{"compound": "Rh2InSn", "space_group": "No. 139", "system": "(100) face, 8.7 Å film", "method": "PBEsol", "surface energy [J/m2]": 1.07}